Computed values

- zinc-blende indium monophosphide (space group F4̄3m), In_P, charge +1, spin 3/2, about Td symmetry, nucleus: In with 4 P at 2.55 to 2.57 Å, 6.49 Å from the atom with the most spin, mean of 12 alike: PBEsol on HSE06 geometries Voronoi atomic spin population ρ 0.015 electrons
- wurtzite gallium mononitride (space group P6₃mc), Mn_Ga-Ca_Ga associate, charge 0, spin 3/2, about Cs symmetry, nucleus: Mn with 4 N at 1.77 to 1.93 Å, part of the defect and with the most spin: r²SCAN on HSE06 geometries Voronoi atomic spin population ρ 2.839 electrons
- sapphire (aluminum(III) oxide), F_O-C_Al associate, charge +1, spin 1/2, about C1 symmetry, nucleus: F with 3 Al at 1.85 to 2.11 Å, part of the defect, 2.97 Å from the atom with the most spin: PBEsol on HSE06 geometries Voronoi atomic spin population ρ 0.002 electrons
- monoclinic ZrO2 (space group P21/c), Ga on Zr's site next to La on Zr's site, charge -1, spin 1/2, about C1 symmetry, nucleus: La with 7 O at 2.24 to 2.52 Å, part of the defect, 4.44 Å from the atom with the most spin: HSE06 (remark: this charge is never the stable one) Voronoi atomic spin population ρ 0.014 electrons, l = 0 projected spin population in the atom's PAW sphere 0.002 electrons, spin-up minus spin-down p occupation in the atom's PAW sphere 0.008 electrons, d-projected spin magnetization within the atom's PAW sphere 0.002 electrons, f component of the site's PAW-sphere spin magnetisation 0.002 electrons
- β-Si3N4 (space group P63/m), Si on N's site next to Si on N's site, charge -1, spin 1/2, on the N site with 3 Si at a mean 1.73 Å and the N site with 3 Si at a mean 1.73 Å, about C1 symmetry, nucleus: Si with 3 N at 1.75 to 1.81 Å and 1 Si at 2.17 Å, with the most spin: HSE06 (remark: this charge is never the stable one) Voronoi atomic spin population ρ 0.246 electrons, l = 0 projected spin population in the atom's PAW sphere 0.010 electrons, spin-up minus spin-down p occupation in the atom's PAW sphere 0.048 electrons, d-projected spin magnetization within the atom's PAW sphere 0.029 electrons
- rutile titanium(IV) oxide (space group P4₂/mnm), Rh_Ti, charge +1, spin 1, about Cs symmetry, nucleus: Ti with 6 O at 1.82 to 2.16 Å, 3.66 Å from the atom with the most spin, mean of 2 alike: r²SCAN on HSE06 geometries Voronoi atomic spin population ρ -0.003 electrons
- zinc-blende GaP (space group F-43m), Si on P's site, charge 0, spin 1/2, about Cs symmetry, nucleus: P with 4 Ga at 2.36 to 2.37 Å, 3.88 Å from the atom with the most spin, mean of 2 alike: HSE06 (remark: probably depends on the cell's size; sensitive to the k-mesh) Voronoi atomic spin population ρ 0.050 electrons, l = 0 projected spin population in the atom's PAW sphere 0.001 electrons, spin-up minus spin-down p occupation in the atom's PAW sphere 0.032 electrons, d-projected spin magnetization within the atom's PAW sphere 0.001 electrons
- Si₂N₂O (disilicon dinitride oxide) (space group Cmc2₁), B_Si-B_Si associate, charge -1, spin 1/2, about C1 symmetry, nucleus: Si with 1 O at 1.62 Å and 3 N at 1.71 to 1.79 Å, 1.79 Å from the atom with the most spin: PBEsol on HSE06 geometries Voronoi atomic spin population ρ 0.006 electrons
- 4H-SiC (space group P63mc), C on Si's site next to F on C's site, 4H polytype, charge +2, spin 1/2, on the hexagonal site of Si and the quasi-cubic site of C, about Cs symmetry, nucleus: Si with 4 C at 1.88 to 1.93 Å, 3.03 Å from the atom with the most spin, mean of 2 alike: r²SCAN on HSE06 geometries Voronoi atomic spin population ρ 0.017 electrons
- A-type lanthanum sesquioxide, Zn_La, charge +1, spin 1, about Cs symmetry, nucleus: La with 7 O at 2.35 to 2.81 Å, 2.76 Å from the atom with the most spin, mean of 2 alike: HSE06 (remark: a lower, rearranged state exists) Voronoi atomic spin population ρ -0.005 electrons, spin-up minus spin-down p occupation in the atom's PAW sphere -0.001 electrons, d-projected spin magnetization within the atom's PAW sphere -0.002 electrons
- HfZrO₄ (hafnium zirconate) (space group Pc), Sc_Hf-N_O associate, polar orthorhombic phase, Hf and Zr in alternate (001) planes, charge +3, spin 1/2, on the O site with 2 Hf and 1 Zr at a mean 2.11 Å, about C1 symmetry, nucleus: Sc with 6 O at 1.96 to 2.25 Å and 1 N at 2.29 Å, part of the defect, 2.29 Å from the atom with the most spin: PBEsol on HSE06 geometries Voronoi atomic spin population ρ 0.024 electrons
- germanium-I, Mg_Ge, at the measured lattice, charge -1, spin 1/2, about Cs symmetry, nucleus: Ge with 3 Ge at 2.42 Å and 1 Mg at 2.57 Å, with the most spin: HSE06 (remark: not fully relaxed; probably depends on the cell's size; sensitive to the k-mesh) Voronoi atomic spin population ρ 0.214 electrons, l = 0 projected spin population in the atom's PAW sphere 0.008 electrons, spin-up minus spin-down p occupation in the atom's PAW sphere 0.123 electrons, d-projected spin magnetization within the atom's PAW sphere 0.002 electrons
- HfSiO₄ (hafnium(IV) silicate) (space group I4₁/amd), Vac_O-La_Hf associate, charge +2, spin 1/2, about C1 symmetry, nucleus: La with 7 O at 2.28 to 2.44 Å, part of the defect, 4.83 Å from the atom with the most spin: DD-PBE0 on HSE06 geometries (remark: the defect's images may have set the spin's place) Voronoi atomic spin population ρ 0.004 electrons
- h-boron nitride (space group P6₃/mmc), Si_B-C_B associate, at the measured lattice, charge +1, spin 1/2, about C1 symmetry, nucleus: Si with 3 N at 1.68 to 1.74 Å, part of the defect and with the most spin: r²SCAN on HSE06 geometries Voronoi atomic spin population ρ 0.570 electrons
- quartz (silicon(IV) oxide) (space group P3₂21), Cuᵢ-Ga_Si associate, charge +1, spin 1/2, about C1 symmetry, nucleus: Si with 4 O at 1.59 to 1.64 Å, 2.82 Å from the atom with the most spin: HSE06 Voronoi atomic spin population ρ 0.002 electrons, d-projected spin magnetization within the atom's PAW sphere 0.001 electrons
- ferroelectric orthorhombic hafnium(IV) oxide, Zr_Hf-Ta_Hf associate, charge 0, spin 1/2, about C1 symmetry, nucleus: Hf with 7 O at 2.04 to 2.24 Å, 3.5 Å from the atom with the most spin: PBEsol on HSE06 geometries (remark: the electron may be partly the host's own) Voronoi atomic spin population ρ 0.005 electrons